Calculated properties

Formula; System; Functional; Remark; Log10 of the net rate per site in s⁻¹, ignoring competing reactions (150 °C); Log10 of the net rate per site in s⁻¹, ignoring competing reactions (250 °C); Log10 of the net rate per site in s⁻¹, ignoring competing reactions (350 °C); Log10 of the net rate per site in s⁻¹, ignoring competing reactions (450 °C)
amorphous SiO2 with 4.1×10¹⁴ OH/cm²; reaction O-H* + Si2Cl6 → O-Si(SiCl3)Cl2* + HCl, cell footprint 1.45 nm², gas pressure set to 10 Pa; transition-state theory on r2SCAN+rVV10; "this method missed its lab check on sticking probabilities; one patch of a glass that a learned potential made; the saddle may be that of another motion; the slab has a lower form"; -2.6; -2.5; -2.3; -2.2